formula  space group  case  method  remark  result
gas-phase VO2 fragmenting into VO and atomic oxygen  -  -  CCSD(T)//ωB97X-D3(BJ)  not checked against measurements; some of this molecule's thresholds have a large triples correction  0 K bond dissociation energy 5.73 eV
bare (111)-oriented gold surface  -  ordered monolayer of the thiol C12H26S (R-SH → RS* + ½ H2, R = dodecyl), coverage 3.92 molecules nm⁻², 2 per surface cell  optB88-vdW on rev-vdW-DF2 geometries  not checked against measurements; noisy by about 0.05 eV; without the herringbone reconstruction  WF of the uncoated surface 5.51 eV
NO on mono-F-terminated Si(100)-(2×1), both dimer atoms carrying one F each  -  intact molecule, surface coverage 0.85 nm^-2  ωB97M-V//r2SCAN+rVV10  not checked against measurements; at best metastable, as a reacted form is lower in r2SCAN+rVV10  Ead (negative values indicate attraction to the surface) -0.24 eV
wz-CoO(0001) with 5.7 bridging OH nm⁻², as a model of the native oxide on cobalt  -  reaction O-H* + HfCl4 → O-HfCl3* + HCl at a full inhibitor layer of acetylacetone (enol) (bound by Hacac + OH* → C5H7O2* + H2O; 2.8 per nm²), 1.40 nm² supercell  rev-vdW-DF2//r2SCAN+rVV10  not checked against measurements; this method nearly closes the oxide's gap  reaction energy between isolated reactants and isolated products -0.94 eV
W–Cl bond scission on electron attachment to gas-phase WCl giving W⁻ and neutral Cl  -  -  PBE0-D3(BJ)//ωB97X-D3(BJ)  not checked against measurements  0 K thermochemical limit for the reaction 3.42 eV
[Ge(C2O4)(OH)2(H2O)2](aq)  -  octahedral, singlet, ligand bound by 2 carboxyl O; ligand, in any protonation state: oxalate  B3LYP-D4/C-PCM with no outer waters  -  Ge–O(carboxy) bond length, shortest 1.911 Å; d_max(Ge–O_carboxyl) 1.919 Å; minimum Ge–OH bond distance 1.803 Å; greatest germanium–oxygen distance to coordinated OH⁻ 1.809 Å; shortest Ge–Ow bond distance 2.040 Å; longest Ge–O(H2O) bond 2.101 Å
TiCl3 adsorbed on Si-terminated TiSi(210) (axes b < c < a)  -  -  optB88-vdW//rev-vdW-DF2  the same calculation in rev-vdW-DF2 missed its lab check on binding energies  Gibbs adsorption energy within the harmonic approximation at 200 °C and 10 Pa -1.75 eV; Gibbs adsorption energy within the harmonic approximation at 300 °C and 10 Pa -1.46 eV; Gibbs adsorption energy within the harmonic approximation at 400 °C and 10 Pa -1.18 eV
gaseous In(C5Me5)Me2⁻  -  doublet, rearranged, anion of: dimethyl(pentamethylcyclopentadienyl)indium  ωB97X-D3(BJ)  -  ZPE correction 7.913 eV
Mg(OH) + H⁻ channel of DEA to gaseous MgH(OH)  -  -  CCSD(T)//ωB97X-D3(BJ)  not checked against measurements  0 K thermochemical limit for the reaction 2.25 eV
glassy InGaZnO4  -  In atom (bonded to 5 O at 2.11 to 2.21 Å), defect-free, melt-quenched sample 2  r2SCAN with semicore states  such values missed their lab check, which had only other elements; a learned potential made the glass  ¹¹⁵In quadrupole coupling C_Q (eQV_zz/h) 298 MHz
gas-phase dissociation Mo(NtBu)Cl → MoCl + NtBu  -  -  r2SCAN-D4//ωB97X-D3(BJ)  not checked against measurements  0 K bond dissociation energy 4.56 eV
aqueous conversion of [Cu(C7H3NO4)(H2O)2] (square pyramidal, doublet, ligand bound by 2 carboxyl O and 1 ring N) to [Cu(C7H3NO4)(H2O)3] (octahedral, doublet, ligand bound by 2 carboxyl O and 1 ring N)  -  balanced by liquid water; ligand, in any protonation state: dipicolinate  LC-ωPBE-D3(BJ)/SMD//B3LYP-D4 with no outer waters  not checked against measurements  standard Gibbs energy difference (products − reactants) at 25 °C 10.7 kJ/mol
HCO* → CH* + O* on Rh(111) precovered with 7.9 O/nm²  -  surface cell area 1.01 nm²  harmonic transition-state theory on rev-vdW-DF2  this method missed its lab check on clean surfaces' barriers; the layer rearranges into a higher form than its reference, and a lower one may exist; the search may have missed a lower arrangement of the layer  log10 k_fwd (s⁻¹) at 200 °C -7.0; log10 k_fwd (s⁻¹) at 300 °C -3.6; log10 k_fwd (s⁻¹) at 400 °C -1.2; log10 of the reverse reaction rate per site in s⁻¹ at unit coverages and 300 °C 2.2
wurtzite AlN with Hf on 18.8% of the cation sites and compensating vacancies on 6.25% of the cation sites  -  stress-free, one quasi-random Al36Hf9N48 cell  DFT (r2SCAN)  not checked against measurements  cell length a 3.222 Å; lattice constant c 4.960 Å
Zr5Al4  P63/mcm  -  r2SCAN+rVV10//rev-vdW-DF2  -  ΔHf(298 K), harmonic approximation -0.466 eV atom⁻¹
W (110), bare  -  reaction Hhfac → C5HF6O2* + H* (by C-H scission; Hhfac = hexafluoroacetylacetone (enol)), 1.13 nm² supercell  RPBE//r2SCAN+rVV10  not checked against measurements  adsorbed-product state energy with respect to the isolated reactants -1.51 eV
amorphous Ga-Zn-O with Ga:Zn = 1:1  -  O atom (bonded to 2 Ga and 1 Zn; 3.51 Å from the defect) at interstitial H (charge -1; as H on metal; nearest metals Ga at 1.6 Å, Ga at 2.2 Å, Ga at 3.0 Å, Zn at 3.1 Å and Zn at 3.3 Å)  DFT (r2SCAN)  not checked against measurements; a learned potential made the glass; usually not the lowest form at this charge; without the cell's charged background, about 0.2 eV higher per unit of positive charge; with the core hole its sign may differ  initial-state ΔBE(O 1s) vs. the O mean in the defect-free film -0.37 eV; initial-state chemical shift of the O 1s XPS binding energy from the same atom's defect-free value -0.12 eV
one additional Ca atom in normal-density a-SiO2 (bond-switching model)  -  +1 charge state, Fermi level at the middle of the gap, averaged over supercells using the most stable site in each  HSE06 on r2SCAN geometries  not checked against measurements; the glass is a bond-switching model  solution energy relative to a free Ca atom -2.63 eV
V_O in a-In-Ga-Zn-O (In:Ga:Zn = 10:1:1)  -  Fermi level at the conduction band edge, relative to ½O2  hybrid DFT (HSE06)  a learned potential made the glass; not checked against measurements  σ over samples of min E_f + Em (long-range), charge +2 0.21 eV
TS2 structure for aqueous-phase Si–O scission of Si(OSiH3)2(OH)-OSiH3 (a molecular model of SiO2) by the H2F3⁻ anion  -  3 further explicit waters, etchant at 1 mol/L, associative path; at this point: H transfer  B3LYP-D4/C-PCM  -  Si–O distance to the leaving group 1.864 Å; modulus of the imaginary frequency ωi 454 cm-1
cleavage of the Si–N bond by HF in water for the Si(NH2)3-NHSi(CH3)3 cluster model of SiCN  -  3 added explicit waters, c(etchant) = 1 mol/L, along the associative path  PBE0-D3(BJ)/SMD//B3LYP-D4  this method missed its lab check; probably overstates the barrier, as another protonated group would leave first; ωB97M-V's Si-N barriers are far below those from measured etch rates  free energy of activation ΔG_act (25 °C, max. rise from reactants or any prior minimum) 47.5 kJ/mol; log10 of the per-bond transition state theory rate in s⁻¹ at 25 °C in 1 M etchant 4.5
[Sn(HPO4)(OH)2]²⁻ in aqueous solution  -  trigonal pyramidal, singlet, ligand bound by 1 phosphoryl O, protonated at phosphoryl O; ligand, in any protonation state: phosphate  ωB97M-V/SMD//B3LYP-D4 with no outer waters  -  Wiberg bond order from Sn to the ligand's phosphoryl O 0.47; minimum tin–hydroxide Wiberg bond index 0.52; greatest Wiberg bond index from Sn to a hydroxido ligand 0.63
bare Mo(110)  -  MoOCl4 adsorbed on a full inhibitor layer of aniline (bound by aniline → C6H6N* + ½ H2; 2.6 per nm²), less one molecule per cell,, 1.54 nm² cell  transition-state theory on rev-vdW-DF2//r2SCAN+rVV10  not checked against measurements; with estimated vibrations  Ea(molecular desorption, 400 °C) in the Arrhenius rate law 5.42 eV; log10 of the molecular desorption rate constant in s⁻¹ at 250 °C -34.7; log10 of the molecular desorption rate constant in s⁻¹ at 400 °C -23.0; log10 of the molecular desorption rate constant in s⁻¹ at 550 °C -15.6
fluorine interstitial in the subsurface region of TaSi2(10-12) (Si-terminated)  -  F in its lowest-energy position at 2.15–4.3 Å depth, 1.0 atoms nm⁻²  BEEF-vdW on rescaled rev-vdW-DF2 geometries  the same calculation in rev-vdW-DF2 missed its lab check on pure metals; a host atom moved far off its site  reaction energy for HF(g) → F(absorbed) + ½ H2(g) (negative if exothermic) 2.70 eV; energy difference ΔE with respect to F at the surface adsorption site 3.90 eV